First-principles data

BiLu₅S₄ (No. 71); HSE06; formation energy: -1.69 eV per atom
MoS₆TiV (No. 156), lattice fixed to that of WTiMoS₆; PBEsol+DMFT; calculated band gap: 0.00 eV